Relaxed structures from a DFT study of interstitial In near the interface of amorphous Al2O3 on amorphous InGaZn4O7

They can include metastable forms and reference structures, such as a clean host or a free molecule. Learned potentials proposed many of the starting structures, and made any amorphous part.

A periodic cell (Al104Ga22In23O310Zn88, charge +2, net moment 1 μB), relaxed in HSE06:
547
Lattice="11 11 0 -11 11 0 0 0 25.5228" pbc="T T T"
Al -7.385 12.368 0.034
Al 3.622 12.354 0.044
Zn 3.543 4.393 0.062
O -2.438 7.784 0.147
Zn 3.584 15.41 0.053
Zn 0.548 1.324 0.241
O -5.505 14.882 0.175
O 5.54 14.933 0.168
O -2.434 18.768 0.173
Zn 0.58 12.38 0.256
Al -0.319 4.604 0.356
Zn 2.21 7.016 0.396
Zn -0.491 7.922 0.442
Zn -5.915 8.617 0.356
Zn 5.083 8.644 0.361
Al -0.3 15.604 0.351
Zn 2.228 18.005 0.377
Ga 6.635 11.501 0.499
Zn -0.481 18.92 0.457
O -4.021 9.728 0.569
O 6.992 9.73 0.561
Ga -4.393 11.491 0.558
In -3.435 5.822 0.664
In -3.43 16.828 0.694
O -7.796 8.858 0.759
O 3.192 8.861 0.757
O 2.982 5.628 1.419
O -4.994 7.199 1.402
O 5.997 7.204 1.393
Zn 8.614 13.282 1.429
O 2.994 16.632 1.42
Zn -2.377 13.276 1.518
O -7.054 12.88 1.687
O 3.967 12.872 1.693
O -0.576 1.553 1.852
O -0.555 12.566 1.87
O -3.221 3.973 2.063
O -0.135 4.499 2.134
O 0.871 7.618 2.082
In -3.255 8.45 2.105
In 7.743 8.459 2.11
O -4.159 12.367 2.141
O 6.862 12.362 2.1
O -3.236 14.967 2.085
O -0.126 15.496 2.129
O 0.87 18.615 2.095
In -5.295 14.209 2.29
In 5.728 14.207 2.273
Zn 4.457 6.534 2.376
Zn 4.462 17.531 2.383
O -2.359 6.58 2.515
O -2.39 17.575 2.54
Zn 1.365 5.712 2.592
Zn -8.625 8.928 2.619
Zn 2.374 8.93 2.625
Zn 1.372 16.715 2.586
Zn -0.251 10.895 2.84
Zn 10.741 10.893 2.839
O -1.464 9.366 2.936
O -1.465 20.36 2.948
O -9.313 10.707 2.972
O 1.695 10.709 2.989
Ga -7.955 11.975 3.052
Ga 3.061 11.974 3.055
Zn 0.331 2.8 3.169
Zn 0.349 13.813 3.183
O 4.865 4.892 3.311
O 4.874 15.885 3.309
In -2.057 4.834 3.635
Zn -0.494 7.721 3.552
O -7.208 7.924 3.617
O 3.792 7.926 3.614
O -4.05 9.579 3.624
O 6.95 9.585 3.628
Zn -0.486 18.726 3.567
In -2.061 15.837 3.652
O 2.178 2.466 3.798
O -6.607 11.027 3.842
O 4.408 11.024 3.845
O 2.192 13.465 3.8
Zn -4.71 11.648 3.887
Zn 6.31 11.653 3.858
Zn -5.716 8.945 4.445
Zn 5.276 8.961 4.445
O -5.483 13.558 4.379
O 5.553 13.552 4.366
O 1.965 5.472 4.453
O 1.966 16.474 4.452
Ga -2.372 10.004 4.584
Ga 8.627 10.007 4.591
In 3.445 14.872 4.646
O -0.793 3.398 4.697
In 3.44 3.865 4.654
O -0.791 14.404 4.698
Zn -5.244 5.726 4.839
O -0.737 11.151 4.801
O 10.264 11.155 4.803
Zn -5.252 16.734 4.84
O 0.922 8.382 4.868
O 0.921 19.383 4.885
O -1.027 6.304 5.002
O -1.029 17.306 5.009
Zn 2.61 7.326 5.082
Zn 2.61 18.329 5.085
O -3.415 5.033 5.279
Zn 0.954 10.305 5.343
O -3.425 16.035 5.29
Zn -10.059 10.304 5.361
O -3.339 11.416 5.354
O 7.663 11.421 5.357
O -4.661 7.378 5.564
O 6.337 7.385 5.563
In 0.39 4.832 5.737
Zn -6.749 11.486 5.727
Zn 4.264 11.496 5.726
In 0.394 15.837 5.741
O -2.074 8.615 5.752
O -2.076 19.619 5.76
Ga -2.886 6.866 5.904
Zn -1.587 12.544 5.937
Zn 9.412 12.552 5.936
Ga -2.892 17.871 5.908
O 4.642 4.657 6.095
O 4.648 15.647 6.092
O -5.932 9.749 6.2
O 5.067 9.753 6.209
O -8.591 11.242 6.228
O 2.418 11.244 6.218
In -4.56 14.236 6.192
In 6.45 14.229 6.189
In -0.273 7.916 6.602
In -0.279 18.913 6.615
O 1.817 3.598 6.684
O 1.816 14.599 6.683
O 3.248 7.735 6.852
Zn -4.38 10.807 6.912
Zn 6.624 10.81 6.917
O 3.246 18.736 6.857
Zn 1.521 1.683 7.047
O -5.627 12.463 7.025
O 5.377 12.467 7.03
Zn 1.527 12.68 7.042
O -2.816 13.462 7.136
O 8.187 13.461 7.147
Zn -5.664 8.142 7.241
Zn 5.335 8.141 7.238
O 0.567 6.156 7.424
O 0.731 9.498 7.428
Zn -8.206 9.594 7.449
Zn 2.808 9.601 7.442
O 0.565 17.156 7.431
O 0.719 20.501 7.437
O -0.296 1.479 7.603
O -0.294 12.475 7.595
O -2.248 6.921 7.72
O -2.249 17.925 7.723
Zn 4.69 5.127 7.981
Zn 4.689 16.122 7.98
Zn 2.332 6.795 8.238
O -4.747 15.044 8.203
O 6.258 15.046 8.197
Zn 2.336 17.789 8.243
O -4.241 9.635 8.438
O 6.766 9.646 8.45
Zn -1.301 2.863 8.55
Ga 1.974 3.85 8.539
O -5.393 6.76 8.543
O 5.612 6.763 8.54
Zn -1.294 13.861 8.54
Ga 1.976 14.845 8.539
Zn 0.049 10.833 8.645
Zn -6.766 12.188 8.576
Zn 4.24 12.192 8.584
Zn 0.037 21.838 8.653
Zn -3.69 5.631 8.843
Zn -4.003 13.361 8.794
Zn 6.992 13.368 8.807
Zn -3.687 16.63 8.841
O -7.159 10.308 8.935
O 3.845 10.31 8.937
O -8.428 13.143 8.925
O 2.565 13.131 8.909
Zn -0.746 5.72 8.962
Zn -0.741 16.718 8.973
O 3.124 5.131 9.133
In -2.671 8.519 9.139
In 8.331 8.52 9.144
O 3.123 16.129 9.129
O -2.208 4.473 9.347
O -2.204 15.469 9.335
O 0.402 4.016 9.434
O 0.404 15.01 9.435
O -1.48 10.121 9.693
O 9.513 10.127 9.707
O 2.359 7.754 9.853
O -5.313 12.401 9.929
O 5.687 12.406 9.943
O 2.349 18.753 9.856
Zn -5.297 10.237 10.084
Zn 5.709 10.249 10.095
O -2.433 13.037 10.064
O 8.563 13.044 10.081
O -0.536 7.126 10.27
O -9.824 10.966 10.255
O 1.179 10.961 10.254
O -0.542 18.131 10.275
O -3.455 7.094 10.414
Zn -5.466 7.281 10.403
Zn 5.538 7.289 10.399
O -3.453 18.093 10.417
In -8.149 9.615 10.697
In 2.859 9.617 10.699
Ga -2.421 11.37 10.816
Ga 8.572 11.377 10.83
In -8.857 12.691 10.986
In 2.148 12.688 10.982
Ga -2.574 3.679 11.109
Ga 1.101 7.266 11.063
Ga -2.567 14.673 11.094
Ga 1.096 18.264 11.072
Zn 3.484 5.109 11.22
O -6.236 8.846 11.249
Zn 3.474 16.1 11.237
O 4.772 8.849 11.251
O -3.808 10.37 11.347
Zn 0.416 4.4 11.393
Zn -0.203 9.966 11.399
O 7.186 10.385 11.375
Ga -5.583 13.467 11.382
Ga 5.406 13.47 11.403
O -4.386 14.889 11.35
O 6.608 14.889 11.363
Zn 0.416 15.392 11.394
Zn -0.207 20.978 11.408
O 3.705 14.179 11.526
O -7.275 14.189 11.572
Zn -2.004 6.946 11.72
Zn -2.004 17.959 11.727
O -1.392 4.929 11.847
O -7.534 11.316 11.835
O 3.471 11.315 11.842
O -1.396 15.929 11.836
O -6.055 6.143 11.945
O 4.954 6.146 11.941
O 1.72 5.775 12.052
O 1.206 8.808 12.055
O 1.708 16.769 12.059
O 1.2 19.812 12.055
O 0.746 2.66 12.175
O -1.202 11.415 12.173
O 9.798 11.431 12.179
O 0.739 13.649 12.174
O -1.583 8.63 12.66
O -1.591 19.643 12.674
Zn -4.533 5.296 12.775
Zn -4.517 16.304 12.758
O -2.54 2.634 12.891
O -2.537 13.618 12.853
Zn -6.28 7.843 12.979
Zn 4.745 7.849 12.979
Zn -3.243 9.565 13
Zn 7.76 9.588 13.03
Ga -0.81 1.982 13.133
O -5.369 12.617 13.118
O 5.627 12.632 13.145
Ga -0.809 12.965 13.124
Al -6.882 11.524 13.427
Al 4.118 11.534 13.436
O -3.001 6.222 13.613
O -2.997 17.226 13.619
Zn 0.034 8.562 13.696
Zn 0.035 19.567 13.698
Zn -1.332 5.281 13.795
Zn -1.33 16.269 13.78
O 3.024 7.534 13.887
O 3.001 18.524 13.893
Al 2.023 6.076 14.006
Zn -6.708 14.268 13.971
Al 1.994 17.066 14.038
O -4.66 8.312 14.107
O 6.341 8.295 14.139
Ga -3.889 13.418 14.064
Ga 7.112 13.432 14.112
Zn 1.572 13.673 14.146
Zn 4.301 14.255 14.082
Zn 1.581 2.67 14.151
O 2.728 4.44 14.23
O 2.712 15.425 14.242
O 0.206 17.649 14.238
O 0.253 6.651 14.253
O -6.767 9.971 14.341
O 4.234 9.98 14.35
O -7.789 12.652 14.324
O 3.193 12.651 14.326
O -4.814 15.061 14.314
O 6.177 15.072 14.342
O 0.2 1.244 14.427
O -0.477 3.724 14.392
O 0.185 12.238 14.439
O -0.511 14.697 14.393
O -3.774 10.623 14.583
O 7.212 10.615 14.621
O 1.246 9.612 14.862
O 1.244 20.617 14.864
Al -3.431 7.298 14.964
Al -8.139 8.909 14.956
Al 2.868 8.915 14.951
Al -3.41 18.299 14.977
Al -5.187 9.74 15.231
Al 5.793 9.741 15.261
Al -10.64 10.991 15.557
Al 0.377 10.988 15.568
O -3.199 12.881 15.71
O -1.955 7.793 15.835
O 7.788 12.882 15.765
Al -2.852 11.178 15.933
O -1.937 18.789 15.869
O 4.392 5.702 16.007
O 1.879 6.023 16.018
O -1.281 10.4 15.968
O 9.707 10.405 15.952
Al 8.124 11.176 15.982
Al -5.107 15.734 16.029
O 4.329 16.694 16.014
O 1.795 17 15.997
Al -0.244 3.768 16.101
Al 2.991 4.435 16.117
Al 0.232 6.691 16.07
O -6.43 14.249 16.11
Al -0.285 14.723 16.101
Al 2.94 15.451 16.147
Al 5.884 15.783 16.053
Al 0.147 17.681 16.063
O 1.494 3.269 16.245
O -4.221 6.395 16.227
O 4.588 14.251 16.165
O 1.466 14.257 16.257
O -4.073 17.31 16.28
O -5.667 11.144 16.524
O -0.864 5.413 16.605
O -7.809 8.401 16.603
O 3.192 8.402 16.601
O 5.333 11.15 16.565
O -0.941 16.368 16.593
O -4.551 8.94 16.704
O 6.354 8.876 16.712
Al -1.27 8.927 16.948
O -3.595 4.171 16.967
Al -6.218 12.756 17.006
O -3.639 15.092 16.988
Al -1.261 19.959 16.97
O 0.334 8.175 17.084
O -10.131 11.54 17.068
O 0.908 11.533 17.074
Al 4.848 12.781 17.096
O 0.324 19.163 17.08
O -1.158 2.876 17.24
O -1.176 13.786 17.256
Al 3.498 6.501 17.373
Al -2.57 16.41 17.441
Al 3.512 17.5 17.409
Al 1.592 2.001 17.495
Al -2.428 5.359 17.544
Al 1.645 12.993 17.504
Al -3.103 13.461 17.477
Al 7.956 13.543 17.508
O 7.735 10.999 17.725
O -3.238 11.152 17.714
Al -4.559 7.468 17.782
Al 6.404 7.474 17.826
Al 1.929 8.639 17.833
Al 1.912 19.632 17.825
O 3.11 4.709 17.917
O -7.74 12.525 17.896
O 3.298 12.528 17.936
O 3.072 15.734 17.934
Al 6.082 10.247 17.982
Al -4.907 10.271 17.951
O -4.916 13.304 18.138
O 6.171 13.339 18.194
O -5.977 6.602 18.443
O 5.003 6.58 18.439
O -3.206 6.596 18.555
O 2.408 7.174 18.628
O -1.563 9.408 18.644
O -3.236 17.604 18.596
O 2.41 18.186 18.633
O -1.522 20.427 18.665
O -8.814 10.029 18.823
O 2.232 10.025 18.838
O 1.079 2.95 18.89
O 1.113 13.948 18.892
Al -0.717 14.109 19.019
Al -0.818 3.064 19.092
O -1.826 4.572 19.103
O 5.999 8.827 19.094
O -4.982 8.857 19.071
O 8.778 12.898 19.078
O -1.847 15.558 19.102
Al -2.038 11.111 19.212
Al 8.927 11.138 19.229
Al -7.718 11.34 19.216
Al 3.335 11.343 19.247
O -2.239 12.946 19.175
O -5.961 11.122 19.292
O 5.089 11.131 19.334
Al 2.444 4.173 19.415
Al 2.532 15.203 19.493
Al -5.47 14.089 19.592
Al 5.748 14.101 19.706
O -4.547 4.699 20.043
Al -1.003 8.498 20.045
O -4.63 15.624 19.987
O 1.146 5.272 20.092
Al -2.82 5.624 20.145
Al -5.809 5.938 20.069
Al 5.177 5.931 20.071
O -7.172 14.043 20.103
O 3.952 14.111 20.103
O 1.126 16.271 20.08
Al -2.764 16.713 20.112
Al -0.982 19.534 20.064
O 0.727 8.418 20.158
O -0.351 11.246 20.181
O 0.736 19.414 20.164
Al 2.049 6.95 20.34
O 10.655 11.237 20.257
Al 2.024 17.958 20.336
Al -9.831 10.147 20.413
Al 1.172 10.151 20.376
O -1.667 6.995 20.457
Al -5.949 8.639 20.547
O -3.262 10.857 20.525
O -1.614 18.009 20.476
Al 5.057 8.637 20.578
O 7.755 10.809 20.555
O 3.569 16.58 20.628
O 3.575 5.563 20.652
Al -4.956 11.329 20.784
O -8.584 11.429 20.767
O 2.411 11.44 20.772
O -0.446 3.003 20.925
Al 6.108 11.35 20.868
O -0.424 13.948 20.912
O -7.673 8.341 20.968
O 3.326 8.322 20.981
O -4.95 13.083 20.963
In -2.9 13.857 21.019
O 5.922 13.079 21.135
O 5.87 7.137 21.185
O -5.134 7.161 21.175
Al 0.579 4.325 21.429
Al 0.578 15.336 21.439
O -1.511 9.205 21.608
O -5.674 9.984 21.648
O -1.497 20.186 21.643
Al -0.256 1.406 21.669
O 5.298 9.984 21.659
Al -0.153 12.307 21.682
Al 4.288 13.645 21.841
Al -7.091 13.758 21.897
O -2.607 5.552 22.025
O 2.192 14.769 22.049
O -2.657 16.559 22.005
O 2.237 3.708 22.063
O 1.852 6.636 22.14
O 1.844 17.645 22.134
Al -1.977 7.297 22.176
Al -2.661 10.45 22.195
Al 8.407 10.5 22.224
Al -1.955 18.341 22.189
O 0.829 10.231 22.316
O -10.071 10.1 22.36
O -1.798 12.172 22.444
Al 3.299 5.378 22.529
O 9.233 12.135 22.525
Al 3.289 16.341 22.506
Al -8.658 11.321 22.57
Al 2.361 11.35 22.575
Al -8.008 8.073 22.737
O -7.035 12.177 22.676
O 3.974 12.152 22.74
Al 3.002 8.07 22.756
O -6.286 15.091 22.798
O 4.724 15.094 22.812
O 1.065 1.635 22.927
O -0.246 15.822 22.942
O -0.185 4.776 22.968
O 7.641 7.923 23.024
O -3.364 7.981 22.979
O -4.154 11.347 22.999
O 6.836 11.332 22.98
O 1.095 12.654 22.951
O -6.776 6.833 23.148
Al -5.017 7.23 23.067
Al 5.997 7.201 23.087
O 4.232 6.833 23.175
O -0.554 7.513 23.232
Al -2.043 4.586 23.349
O -0.552 18.505 23.269
Al -0.408 9.333 23.358
O 3.211 9.863 23.445
Al -5.925 10.582 23.372
Al 5.074 10.57 23.377
O 7.56 14.388 23.399
Al -2.06 15.654 23.388
Al -0.378 20.321 23.39
O -7.735 9.873 23.459
Al 7.896 12.666 23.549
O -3.434 14.314 23.457
Al 0.826 6.373 23.656
Al -3.045 12.568 23.688
Al 0.834 17.373 23.653
Al 1.605 3.28 23.814
Al 1.672 14.285 23.791
O -2.057 10.001 23.864
O 8.963 9.951 23.887
Al -4.99 15.19 24.024
Al 6.051 15.239 23.998
O 2.268 5.092 24.073
O -5.246 8.884 24.072
O 5.746 8.868 24.071
O 2.279 16.102 24.081
O -4.437 5.899 24.185
O 1.942 7.876 24.206
O -4.423 16.833 24.185
O 1.952 18.887 24.204
Al -3.31 8.91 24.549
Al 7.704 8.895 24.559
O -7.967 13.747 24.717
O 3.049 13.752 24.761
O 0.288 9.541 25.047
Al -8.875 9.587 24.994
Al 2.106 9.589 24.997
O 0.397 3.167 25.148
O -1.92 4.755 25.12
O 5.039 11.41 25.067
O -5.945 11.458 25.052
O 0.411 14.187 25.108
O -1.922 15.759 25.149
O 0.305 20.545 25.087
O 8.007 12.473 25.268
O 0.335 6.168 25.409
O -2.938 12.41 25.376
O 0.347 17.169 25.412
O -8.825 11.343 25.456
O 2.169 11.341 25.477
